Computed values

r2SCAN meta-GGA predicts that the (40-1) surface of CrNb2Se4 in C2/m (ending in Se over Cr and Nb) has a workfunction of 4.2 eV.

r2SCAN with HSE06 band edges predicts that substitutional nitrogen on the sulfur site in Ag2MgSiS4 in I-4, no. 82 (remark: further charges may be stable) has a no. of unpaired electrons for defect charge 0 of 1 and a no. of unpaired electrons for defect charge -1 of 0.00.

r2SCAN+rVV10 predicts that the (001) surface of Ca5Se4S in Immm (ending in half a plane of CaSe over CaS and, on the other side, ending in half a plane of CaSe over CaSe, CaSe and CaSe) has an average surface energy of 0.86 J m⁻² and a mean tensile surface stress τ (in-plane average) of 0.5 N/m.

r2SCAN with HSE06 band edges predicts that S vacancy in Ag7PS6 in P213 (site 4a at 0.97 0.97 0.97) has a transition level (2+/0) above E_v of 0.60 eV and a transition level (2+/0) below E_c of 1.36 eV.

r2SCAN meta-GGA gives a (001) slab of HoMn2Ge2 in I4/mmm, no. 139 (terminated by Ho over Ge and 2 Mn and, on the other side, terminated by Ge over 2 Mn) an average surface energy of 1.49 J m⁻² and a mean tensile surface stress τ (in-plane average) of -0.2 N/m.

r2SCAN meta-GGA gives the (001) surface of La3GaOS5 in Pnma (ending in GaS over S and La) a surface energy σ of 0.6 J m⁻².

HSE06 hybrid DFT predicts that a (311) slab of AlMoO4 in Cmmm, no. 65 (terminated by O over O and AlMo, from the bulk band edges) has an E_vac − E_VBM of 7.5 eV.

r2SCAN meta-GGA gives a (11-21) slab of HfNiAl in P-62m, no. 189 (terminated by 2 Ni over 2 Hf) a workfunction of 4.2 eV.

r2SCAN with HSE06 band edges predicts that an oxygen vacancy defect in ZnSn2O5 in Cmcm, no. 63 (Wyckoff site 8f, x = 0, y = 0.05, z = 0.11, optimal growth conditions for forming this defect) has an E_form at the VBM (q = +2) of -3.23 eV and an E_form at the VBM (q = 0) of 0.89 eV.

r2SCAN meta-GGA gives a (110) slab of yttrium ruthenate pyrochlore (terminated by half a layer of O over half a layer of YRu, half a layer of O and YRuO3) a local magnetic moment of the topmost Ru atoms of 1.09 Bohr magnetons.

HSE06 hybrid DFT predicts that substitutional lead on the bismuth site in Bi12SnO20 in I23, no. 197 has a transition level (1+/1−) above E_v of 1.04 eV and a transition level (1+/1−) below E_c of 2.47 eV.

r2SCAN with HSE06 band edges gives a scandium vacancy defect in pyrochlore scandium pyrosilicate a ZPL of the conduction-band-to-defect transition (initial charge state -2) of 4.11 eV, a relaxation energy for electron capture in charge state -2 of 1.37 eV, an average phonon energy for electron capture in charge state -2 of 74 meV, a lower limit on the Huang–Rhys factor for electron capture by a center of charge -2 of 18.3, a classical barrier for nonradiative electron capture in the -2 charge state of 1.38 eV and a free-to-bound emission peak (radiative electron capture, initial q = -2) of 2.74 eV.